At the PBE+U level, Li4CrF7 (lithium chromium fluoride) (F-43m) shows an E_f of -3.17 eV per atom.